Computed values

[r²SCAN+rVV10] clean (2×2) adatom-reconstructed Si(111) surface, with rest atoms, after uptake of 10.4 Br atoms/nm², lateral cell area of 1.53 nm² (remark: a rebuilt layer, which a real surface needn't reach): number of broken back bonds in the cell = 10
[r²SCAN+rVV10] Nb(110) surface carrying 6.5 adsorbed fluorine atoms per nm², with no termination before adsorption, lateral cell area of 0.92 nm²: number of broken back bonds in the cell = 0